Calculated properties

At the HSE06 hybrid DFT level, a near-interface V_O–F defect in the Al2O3/GaN(0001) stack (interface 1, GaN (0001) (Ga face)/amorphous Al2O3, d = 1.1 Å into the Al2O3) (remark: one site in one model; its depth differs with its charge) shows a net spin polarization N↑ − N↓ in charge state -1 of 0.00 Bohr magnetons, a nearest-neighbour distance of the F atom (F–Al), q = -1 of 1.817 Å and an atomic charge of F in the intrinsic atomic orbital basis, charge state -1 of -0.48 e.
At the r2SCAN meta-GGA level, an O atom (bonded to 2 Ga and 1 Zn; 3.08 Å from the defect) at an O vacancy holding two H (charge +2; as one H on metal and a hydroxyl; the missing O was bonded to 2 Ga and 1 Zn; nearest metals Zn at 1.7 Å, Ga at 1.8 Å, Ga at 3.1 Å, Ga at 3.3 Å and Ga at 3.3 Å) in amorphous Ga-Zn oxide (Ga:Zn = 2:1) (remark: not checked against measurements; a learned potential made the glass; includes a lasting rearrangement of the glass; without the cell's charged background, about 0.2 eV higher per unit of positive charge; with the core hole its sign may differ) shows an O 1s binding energy shift in the initial-state approximation, relative to the O mean in the pristine film of -0.28 eV and a ΔEB(O 1s, initial state) with respect to the same site in the defect-free cell of -0.15 eV.
According to PBEsol ΔSCF on r²SCAN+rVV10 geometries, an O atom (in C4H13N2OTi; bonded to H and Ti; donating an H bond to O) of the adsorbed product of the step O-Ti(NMe2)3* + H2O → O-Ti(NMe2)2(OH)* + HNMe2 (earlier: Ti(NMe2)4 binds at O-H and loses NMe2 as HNMe2) on a-Ta2O5 functionalized with OH at 4.7 groups/nm² (adsorbed at a surface density of 0.79 × 10¹⁴ per cm²) (remark: its lab check passed, but had no case like this; one small patch, and a learned potential made the glass; the surface is metastable, as it has a lower form; the product may have lower forms) has an EB(O 1s) (adsorbate-free surface E_vac = 0, calibrated to one experimental line) of 535.72 eV and a ΔBE(O 1s) vs. the substrate peak of 0.38 eV.
At the CCSD(T)//ωB97X-D3(BJ) level, gaseous Se(NEtMe)2 (name: bis(ethylmethylamido)selenium) (remark: not checked against measurements; the ion is at best metastable) shows an adiabatic ionization energy of 7.18 eV.
At the PBEsol ΔSCF on r²SCAN+rVV10 geometries level, a Cl atom (in ClH2Si; bonded to Si, and to Zr of the surface) of the adsorbed product of the step O-H* + SiH2Cl2 → O-SiH2Cl* + HCl on monoclinic ZrO2(-111) hydroxylated to 4.5 bridged OH groups/nm² (adsorbed at a surface density of 0.75 × 10¹⁴ per cm²) (remark: not checked against measurements; the product may have lower forms) shows a Cl 2p3/2 core-level shift (CLS) from the line of Cl bound to Si in gas-phase SiH2Cl2 of -3.05 eV.
According to DD-r²SCAN, As on Ga's site next to interstitial H in zinc-blende GaAs in F-43m (net spin 0 μB at charge +1 and 1 μB at charge 0, in a metastable form at charge +1) (remark: one charge is never the lowest (negative U); such values missed their lab check) has a reorganisation energy λ for q = +1, starting at the q = 0 equilibrium geometry of 0.12 eV, a Huang-Rhys parameter for charge state +1, from the relaxed geometry of charge state 0 of 5.6, a ħΩ (charge +1, +1/0 configuration coordinate) of 20 meV, a reorganisation energy λ for q = 0, starting at the q = +1 equilibrium geometry of 0.13 eV, a Huang-Rhys parameter for charge state 0, from the relaxed geometry of charge state +1 of 5.9 and a ħΩ (charge 0, +1/0 configuration coordinate) of 20 meV.
At the r²SCAN+rVV10 level, a shorted capacitor of polar (Pca21) Hf0.5Zr0.5O2 (111) between Ir(111) electrodes (6 cation planes thick, ordered alloy, fcc Ir strained to fit the film, abrupt single-domain model, polarization counted from cubic fluorite, with 1/2 O removed and 1/2 F added for each outermost cation at its top interface, polarized toward the top interface, at the interface that the polarization points toward) (remark: not checked against measurements) shows an areal density of Zr(film)–Ir(electrode) contacts of 15.5 per nm², a shortest contact distance between film Zr and electrode Ir atoms of 2.86 Å and a mean interfacial bond length between film Zr and electrode Ir of 3.22 Å.
According to PBE0-D3(BJ)/SMD//B3LYP-D4, the aqueous-phase reaction of H2O2 with the gallium silicate model cluster Ga(OH)2(H2O)–OSi(OH)3 that breaks the Ga–O bond but preserves the O–O bond (3 extra explicit H2O, [etchant] = 1 M, incoming ligand coordinates to the metal first) (remark: this method missed its lab check; the metal has fewer neighbors than in many solids, so may react far more easily than its film; the metal may hold too few waters; ωB97M-V's barriers on metals are below measured ones; forms with a further bridge, which can be much lower, were left out) has a Gibbs energy of activation at 25 °C taken as the largest increase from the reactants or any preceding minimum of 53.4 kJ mol⁻¹ and a per-bond log10 TST rate (rate in s⁻¹) for 1 M etchant at T = 25 °C of 3.4.
At the optB86b-vdW on r²SCAN geometries level, a Si-on-Ta substitution in TaB2 in P6/mmm (remark: not checked against measurements) shows a heat of solution of silicon (references: bulk Si and bulk Ta) of 4.22 eV.
At the LAK on r²SCAN geometries level, an O atom (neighbours In at 2.09 Å (which has 5 O), In at 2.21 Å (5 O), In at 2.25 Å (5 O), In at 2.29 Å (6 O); 2.47 Å from the defect) at an O vacancy with one H 3.4 Å away (charge -1; as H on metal; the missing O was bonded to 3 In and 1 Zn; the metals nearest to the vacant site are In at 1.7 Å, In at 2.0 Å, In at 2.4 Å, In at 2.5 Å and Zn at 3.7 Å) in a-InZnO (In:Zn = 5:1) (remark: such values missed their lab check; a learned potential made the glass; the structure isn't a minimum in HSE06; it may ionize in a larger cell; metals trap two of the electrons, and in HSE06 such forms are almost never as stable as charge +1; the sign means little, as η is near 1) shows a NQCC C_Q for ¹⁷O of -0.71 MHz and an asymmetry ηQ of the quadrupole coupling tensor of 0.59.
According to r²SCAN+rVV10, the reaction Si-O + NH3 → Si-NH2 + H-O of one molecule with one Si-O bond in SiO2 in a low-density amorphous state (attack on Si bonded to 4 O, cleaving one typical 1.63 Å bond to O that bridges 2 Si at 136°) (remark: this method missed its lab check on reaction energies; the glass is a bond-switching model) has a ΔE_rxn (vs. free molecule + empty glass, negative = favourable) of 0.86 eV.
At the r²SCAN+rVV10 level, wurtzite-type Zn0.67Mg0.33O containing In at 12.5% of cation sites and charge-balancing cation vacancies at 6.25% of cation sites (cell and ions relaxed to zero stress, single Zn23Mg16In6O48 SQS cell) (remark: not checked against measurements) shows a lattice constant a of 3.340 Å and a c-axis lattice parameter of 4.932 Å.
According to r²SCAN+rVV10//rev-vdW-DF2, CH3 on Mo(321) in the presence of preadsorbed Cp (2.4 × 10¹⁴ cm⁻²) (in-plane cell area 1.67 nm²) (remark: the same calculation in rev-vdW-DF2 missed its lab check on clean surfaces; the layer has a lower arrangement that the search missed) has an Ead (negative = bound) of -2.40 eV.
At the HSE06 hybrid DFT level, a Tc-on-Ti substitution in rutile TiO2 in P42/mnm (charge +2, spin 1/2, about C2 symmetry, nucleus: O with 1 Tc at 1.74 Å and 2 Ti at 2.20 Å, 1.74 Å from the atom with the most spin) shows a ¹⁷O principal hyperfine coupling constant (smallest in magnitude) of 0.01 MHz, a ¹⁷O A-tensor eigenvalue of intermediate magnitude of 3.02 MHz, a ¹⁷O A-tensor eigenvalue of largest magnitude of 9.51 MHz and a core contribution to the ¹⁷O Fermi contact term of -5.96 MHz.
At the r2SCAN meta-GGA level, a Zn atom (bonded to 4 O; 3.00 Å from the defect) at interstitial H (charge -1; as a hydroxyl; nearest metals In at 2.4 Å, In at 2.5 Å, Zn at 2.6 Å, In at 2.7 Å and In at 2.8 Å) in a-InZnO (In:Zn = 2:1) (remark: not checked against measurements; a learned potential made the glass; it may ionize in a larger cell; metals trap two of the electrons, and in HSE06 such forms are almost never as stable as charge +1; includes a lasting rearrangement of the glass; without the cell's charged background, about 0.2 eV higher per unit of positive charge; with the core hole its sign may differ) shows a Zn 1s binding energy shift in the initial-state approximation, relative to the Zn mean in the pristine film of -0.04 eV and a ΔEB(Zn 1s, initial state) with respect to the same site in the defect-free cell of 0.01 eV.
According to r2SCAN meta-GGA, Pb on Mg's site in MgO in Fm-3m (charge +2) (remark: such values missed their lab check) has an initial-state contribution to the O 1s XPS binding-energy shift from the pristine crystal, averaged over 6 atoms 2.1 Å from the defect centre of 2.04 eV.